Computed values

compound	symmetry	case	method	maximum p-type power factor (direction-averaged, from a model fitted to full matrix elements) [μW/(cm K²)]
HfSnO3	R-3	carriers: holes	a model fitted to full electron-phonon transport (PBEsol, on bands fitted to HSE06's)	3.8
chalcopyrite CuBTe2	-	carriers: holes	a model fitted to full electron-phonon transport (PBEsol, on bands fitted to HSE06's, with spin-orbit coupling)	54
Ag1 Pt2 Sn3 Th2 Tm1	P3m1	carriers: holes	a model fitted to full electron-phonon transport (PBEsol, on bands fitted to HSE06's)	36
cadmium beryllium selenide (CdBe5Se6)	R3	-	a model fitted to full electron-phonon transport (PBEsol, on bands fitted to HSE06's, with spin-orbit coupling)	8.8
Bi2 O2 S1	Pnnm	carriers: holes	a model fitted to full electron-phonon transport (PBEsol, on bands fitted to HSE06's, with spin-orbit coupling)	5.9
ordered W0.5Mo0.5S2	P-6m2	carriers: holes	a model fitted to full electron-phonon transport (PBEsol, on bands fitted to HSE06's)	30
alpha-V2O5	Pmmn	carriers: holes	a model fitted to full electron-phonon transport (PBEsol, on bands fitted to HSE06's)	7.3
ordered Ge0.5Si0.5	R-3m	-	a model fitted to full electron-phonon transport (PBEsol, on bands fitted to HSE06's, with spin-orbit coupling)	43
SiC	Pbam	carriers: holes	a model fitted to full electron-phonon transport (PBEsol, on bands fitted to HSE06's)	32